ordered In0.6Ga0.4As0.4Sb0.6 (I-4m2, no. 119) was studied in SevenNet-0 (machine-learned potential), where its arithmetic mean of the Voigt and Reuss shear moduli equals 15.31 GPa, its Young's modulus (Voigt–Reuss–Hill average) equals 40.76 GPa, its elastic stiffness constant C11 equals 57.99 GPa, its elastic stiffness constant C12 equals 27.54 GPa, its elastic stiffness constant C13 equals 33.09 GPa and its elastic stiffness constant C33 equals 58.69 GPa.
Within PBEsol, a Hf-for-Pu substitution (Hf_Pu) in Ru2PuSi2 (I4/mmm, no. 139) (site fraction 1/5) is found to have a ΔE_sub of 0.11 eV.
ordered CuTa1.5Nb0.5Sb3 (Fmm2, no. 42) was studied in mBEEF, where its formation energy from the elements equals -0.14 eV atom⁻¹.
A neutral vacancy on the Pd sublattice (v_Pd) in PdMo2V3 (P4/mmm, no. 123) (supercell size: 24 atoms) was studied in MVS, where its density of states within about 0.4 eV of the Fermi energy equals 0.913 states/eV per atom.
An isolated sheet of CrSnInF6 (P3, no. 143) (layer number N = 1) was studied in LDA+U (remark: doubtful), where its ionization potential equals 8.45 eV.
Within BEEF-vdW, the (100) surface of Ti5WZn2 (I4/mmm) (6.8 Å film) is found to have a density of states within about 0.2 eV of the Fermi energy of 1.579 states/eV per atom.
The (001) surface plane of Pd2Mg4Ca (P4_2/mnm, no. 136) (slab thickness = 4.4 Å) was studied in SCAN+rVV10, where its electron work function equals 3.45 eV.
Within PBEsol, the (100) surface plane of ZnNb4Ti4 (I4/mmm, no. 139) (slab thickness = 9.4 Å) is found to have an electron work function of 3.63 eV.
Within HSE06, Al2GaP3 (Cc, no. 9) is found to have a bulk modulus K of 90 GPa.
Within PBEsol, the (101) surface plane of InPt2Sc2 (P4/mbm, no. 127) (slab thickness = 12.1 Å) is found to have a computed electronic band gap of 0.00 eV.
The neutral F interstitial (F_i) in InZnCsCl6 (P312, no. 149) (relative to the pure elements, supercell of 27 atoms) was studied in LDA (remark: doubtful: it includes the strain energy of another functional's geometry), where its defect formation enthalpy ΔHf equals -1.21 eV.
The (110) surface plane of ZnCu2La3 (P4/mmm, no. 123) (slab thickness = 7.7 Å) was studied in r2SCAN, where its electron work function equals 2.94 eV.
AlGaHf (P4/nmm, no. 129) was studied in AM05, where its density of states within about 0.4 eV of the Fermi energy equals 0.401 states/eV per atom.
Within rVV10, a Nb-for-Mn substitution (Nb_Mn) in MnTe2 (Cmcm, no. 63) (site fraction 1/8) is found to have a density of states within about 0.4 eV of the Fermi energy of 0.420 states/eV per atom, a spin polarization P close to the Fermi level of -10.50 %, a total magnetization of the cell of 2.286 μ_B and a maximum local spin moment of 3.125 μ_B.
Within PBEsol+U, VOF2 (P2_1/c, no. 14) is found to have a computed occupied-unoccupied gap of 1.627 eV.
The (010) surface of HfPtSi (P21/m) (3.9 Å film) was studied in r2SCAN, where its electron work function equals 4.49 eV.
Within WC, ordered TiIn0.5Al0.5 (P4/mmm, no. 123) is found to have a density of states within about 0.4 eV of the Fermi energy of 0.839 states/eV per atom.
Within r2SCAN, a neutral vacancy on the Zr sublattice (V_Zr) in a sheet of ZrBrCl (supercell size: 36 atoms) is found to have an ionization potential of 4.86 eV.
The (100) surface plane of SnInMg2Sr (I4mm, no. 107) (slab thickness = 7.0 Å) was studied in PBEsol, where its surface energy equals 0.85 J/m².
A Pb-for-Sn substitution (Pb_Sn) (site 5 of 7) in BiSn7Ni6 (Pm, no. 6) (site fraction 1/14) was studied in TM, where its density of states within about 0.4 eV of the Fermi energy equals 0.451 states/eV per atom.
The (11-20) surface plane of RhV2C (P6_3/mmc, no. 194) (slab thickness = 4.2 Å) was studied in PBEsol+DMFT, where its computed electronic band gap equals 0.00 eV.
The (11-20) surface plane of Ta2BaO6 (P-31m, no. 162) (slab thickness = 5.3 Å) was studied in HSE06, where its ionization potential equals 7.36 eV.
The (001) surface plane of NiPt2 (I4/mmm, no. 139) (slab thickness = 5.5 Å) was studied in PBEsol, where its total magnetic moment per atom equals 0.55 Bohr magnetons per atom.
SnAl2GaRhSc3Ge (Pm, no. 6) was studied in HSE12, where its cell volume per atom equals 18.2 Å^3/atom.